{"formula": "the reaction RuO(tmm)* → Ru(tmm)* + O* on Ru(10-11)", "case": "tmm: trimethylenemethane", "xc": "rev-vdW-DF2", "remark": "this method puts whole depositions too far uphill", "ΔE of reaction with adsorbates at infinite separation [eV]": -0.12}
{"formula": "elementary step NHN* + * → N₂* + H* on Mo(111)", "xc": "optB88-vdW//rev-vdW-DF2", "remark": "not checked against measurements", "ΔE of reaction with adsorbates at infinite separation [eV]": -0.55}